Calculated properties

formula; space group; system; theory; remark; substitution energy [eV]
HfZr4NbN6; P3m1; S_N center (site 5 of 6), site fraction 1/18; hybrid DFT (HSE06); -; 1.77
Ta3Zn2N; P4_132; Se_N center, site fraction 1/4; DFT (LDA); doubtful: it includes the strain energy of another functional's geometry; 5.18
Hf3Zr3ZnBi2; P31m; Si substituting for Bi, 1 in 12; BEEF-vdW; doubtful: it includes the strain energy of another functional's geometry; -0.92
Hf2TiTe6; P-3m1; I_Te center (site 1 of 3), site fraction 1/24; DFT (r2SCAN); doubtful: it includes the strain energy of another functional's geometry; -0.09
Sc3Ni7P4; C2/m; Cu_Ni center (site 2 of 4), site fraction 1/14; SevenNet-l3i5 (machine-learned potential); -; 0.67
ZrCo2Zn; P4/mmm; Cd_Zn center, site fraction 1/8; DFT (PBEsol); -; 0.78
chalcopyrite copper aluminium disulphide; -; Sb_S center, site fraction 1/16; DFT (PBEsol); doubtful; 2.99
Hf2Fe2Zn; P4/mbm; Mn_Fe center, site fraction 1/12; DFT (r2SCAN); doubtful: it includes the strain energy of another functional's geometry; 0.21
Ti3Nb13; Amm2; Hf_Ti center (next to 12 Nb and 2 Ti), site fraction 1/6; MACE-MPA-0 (machine-learned potential); -; 0.09
C15 TiCo2; Fd-3m; Sc_Co center, site fraction 1/16; PET-OMat-S (machine-learned potential); -; 1.18
MoIrO6; P4/mnc; Os_Ir center, site fraction 1/4; MS-PBEl; doubtful: it includes the strain energy of another functional's geometry; -2.21
Ti5Mo5Ge3Si3; Cm; Hf_Ti center (next to 2 Ge, 2 Mo, 3 Si and 4 Ti), site fraction 1/10; MACE-MPA-0 (machine-learned potential); -; 0.12
germanium-III; -; Co_Ge center (site 1 of 2), site fraction 1/48; DFT (LDA); doubtful: it includes the strain energy of another functional's geometry; 1.82
CaGa4O7; C2/c; Sn_Ga center (site 1 of 2), site fraction 1/8; r2SCAN+rVV10; doubtful: it includes the strain energy of another functional's geometry; 2.68
In7GaP6Sb2; Cm; Ge_In center (site 4 of 5), site fraction 1/14; DFT (r2SCAN); doubtful; 1.37
Mg6Ir2Ag; P-3m1; Cd_Mg center (next to 4 Ir and 10 Mg), site fraction 1/24; r2SCAN+SOC; doubtful: it includes the strain energy of another functional's geometry; 0.17